Calculated properties

When carbon incorporated on the germanium sublattice (site 2 of 3) in monoclinic Sn2Ge3Si7 (Pm, No. 6) (1 in 6) is calculated with PBEsol, the substitution energy is 1.79 eV.

We ran HSEsol on the (0001) surface of Nb2Mo3 (R-3m) (9.2 Å film) and found that its electron work function is 3.92 eV.